Task: estimate the hybrid DFT (HSE06) result for AlBN2 [P-4m2] (at 10 GPa).
Answer: computed band gap 4.48 eV

Task: estimate the DFT (PBEsol) result for NiSrSi2 [C2/m].
Answer: computed band gap 0.00 eV

Task: estimate the HISS result for SnCr2MgO6 [R3] (cell parameters taken from MnCr2SnO6).
Answer: computed band gap 5.48 eV

Task: estimate the HISS result for InSnCu4 [F-43m].
Answer: computed band gap 0.00 eV

Task: estimate the HISS result for ZrTl2F6 [P-3m1] (+3% equibiaxial strain in (0001)).
Answer: computed band gap 6.52 eV

Q: What does hybrid DFT (HSE06) give for Os2YSi2 [I4/mmm]?
A: The computed band gap is 0.00 eV.

Task: estimate the WC result for Zn2AgMg3 [P4/mmm].
Answer: computed band gap 0.00 eV

In the lab, GaP0.75As0.25 (alloy, F-43m) shows a band gap of 2.12 eV (300 K, indirect, single-crystal epitaxial film, optical measurement).
Q: What does DFT (PBEsol) give for Ga4P3As [P3m1]?
A: The computed band gap is 0.94 eV.